First-principles data

* CuAu-I GaAlAs₂, Re_Al, chemically ordered alloy: r²SCAN with HSE06 band edges (remark: such peaks were too low in GaN) emission peak if radiative (electron capture at charge +1) 1.16 eV
* step CoH(PF₃)₄* → Co(PF₃)₄* + H* on H-precovered CoSi(100) (Co/Si termination, 10.2 H nm⁻²), 1.56 nm² of surface per periodic cell: harmonic transition-state theory on RPBE//rev-vdW-DF2 (remark: the barrier may be too high, as the path starts above the reactants' lowest state; no saddle, and the path may rise further; may be too fast, as any rise to the separated fragments isn't counted) log10 of the reaction probability per collision from the gas (300 °C, if the layer doesn't block it) -18.3
* beta-silicon nitride, Irᵢ, roughly C_3h geometry, net charge -2, spin-1/2 state: PBEsol on HSE06 geometries (remark: this charge is never the stable one) net spin on all the Ir atoms 0.35 electrons, net spin on all the N atoms 0.50 electrons, net spin on all the Si atoms 0.14 electrons
* diamond (carbon), Clᵢ, in the q = +1 charge state: HSE06 (partly with r²SCAN force constants) + T-matrix (remark: not checked against measurements; from a small supercell, whose images affect the defect strongly) lowest resonant phonon-scattering frequency (sharp or broad, from the scattering phase shifts) 6.6 THz
* YF3(010), ligand transfer F* + BCl3 → Cl* + BFCl2, which hands Cl to a top Y atom (originally bonded to 8 F), 1.66 nm² cell: rev-vdW-DF2//r²SCAN+rVV10 (remark: r2SCAN+rVV10 missed its lab check on barriers; a lower path may exist; a more strongly bound state lies off this path; the saddle may be that of another motion) overall barrier (largest rise from any state to a later one, desorption included) 0.31 eV
* fluorinated monoclinic HfO2(-111), with 18.3 F per nm², C atom (bonded to 2 C and F; one of 2 alike) of intact adsorbed hexafluorobutadiene, coverage 0.76 per nm²: r²SCAN ΔSCF on r²SCAN+rVV10 geometries (remark: not checked against measurements; the surface is metastable, as it has a lower form) core-level C 1s binding-energy shift (relative to C bonded to 2 C and F in gaseous C4F6) -0.56 eV, initial-state part of the C 1s shift (relative to C bonded to 2 C and F in gaseous C4F6) 0.37 eV, final-state (screening) part of the C 1s shift (relative to C bonded to 2 C and F in gaseous C4F6) -0.93 eV
* polar orthorhombic (Pca21) HfO₂ with In on 6.25% of the cation sites and compensating vacancies on 1.56% of the O sites, ε = 0% (biaxial), (111) film, Hf₃₀In₂O₆₃ SQS supercell, uniform P reversal along the tetragonal-mediated path: r²SCAN+rVV10 volume per cation site (at the transition state) 33.18 Å³, calculated band gap (at the transition state) 4.11 eV
* a-InZnO (In:Zn = 2:1), O atom (neighbours In at 2.09 Å (which has 5 O), In at 2.16 Å (5 O), In at 2.23 Å (5 O), In at 2.25 Å (6 O); 2.48 Å from the defect) at an O vacancy holding one H (charge +1; as H on metal; the missing O was bonded to 3 In and 1 Zn; nearest metals Zn at 2.0 Å, In at 2.1 Å, In at 2.2 Å, In at 2.8 Å and In at 3.5 Å): LAK ΔSCF on r²SCAN geometries (remark: not checked against measurements; a learned potential made the glass; without the cell's charged background, about 0.2 eV higher per unit of positive charge) core-level O 1s binding-energy shift (relative to its element's mean in the defect-free film) 0.59 eV
* gas-phase abstraction Cu(Me-amd) + O → Cu(CH₃NC(CH₂)NCH₃) + OH, Me-amd: N,N'-dimethylacetamidinate: ωB97X-D3(BJ) activation entropy at 298 K and 1 bar (from separated reactants, triplet path) -136.7 J/(mol K), zero-point contribution to the activation enthalpy (from separated reactants, triplet path) -12.0 kJ/mol
* alpha-quartz GeO2 [P3121], P on Ge's site next to Y on Ge's site, charge 0, C1 symmetry, local vibrational mode: the 5th highest of 9, in a phonon gap: r²SCAN (remark: its lab check passed, but had no case like this) harmonic wavenumber 670 cm-1
* (110)-oriented silicon in which every top surface atom carries one H atom, etch step (*Si)(*SiH)2SiH + H2O(g) + NH3(g) → (*Si)(*SiH)2Si(OH) + H2(g) + NH3(g) (H2O replacing H, with NH3 as the proton's relay), computational cell spanning 1.25 nm² in the surface plane: r²SCAN+rVV10 length of the new Si-O bond in the product 1.66 Å
* the reactant complex of the gas-phase abstraction Ti(CH3)Cl3 + CH3 → Ti(CH2)Cl3 + CH4, doublet: ωB97X-D3(BJ) C-H distance (bond that the reaction breaks) 1.10 Å, C-H Mayer bond order (bond that the reaction breaks) 0.91, C-H distance (bond that the reaction forms) 2.79 Å, C-H Mayer bond order (bond that the reaction forms) 0.00
* gas-phase dissociative electron attachment e⁻ + SeMe(NHtBu) → SeMe + NHtBu⁻: ωB97M-V//ωB97X-D3(BJ) (remark: not checked against measurements) thermochemical threshold energy at 0 K 1.52 eV
* GaAl3P4 [P-43m], Cd on Al's site, an ordered alloy, in the growth that favours it most, with chemical potentials relative to the elements of -0.07 eV for Cd and -1.23 eV for Al: r²SCAN with HSE06 band edges (remark: the defect may not keep this charge in a larger cell; not checked against measurements) formation energy with Fermi level at valence band top (charge +2) 2.14 eV, formation energy with Fermi level at valence band top (charge +1) 1.67 eV
* MgZn₃Se₄ [#215], Nb_Zn, chemically ordered alloy: DD-RSH-CAM lowest stable charge 0.00 e
* α-cristobalite SiO₂(101) with OSiMe3 and OH coverages of 2.4 and 2.4 nm⁻², C atom (in a molecule with no bond to the surface; bonded to 2 H and 2 C; one of 2 alike) of intact adsorbed BuPO3H2, adsorbate coverage of 0.61 per nm²: PBEsol ΔSCF on r²SCAN+rVV10 geometries (remark: not checked against measurements; one of several forms of this termination) core-level C 1s binding-energy shift (relative to C bonded to 2 H and 2 C in gaseous BuPO3H2, a mean over 2 such atoms) -0.68 eV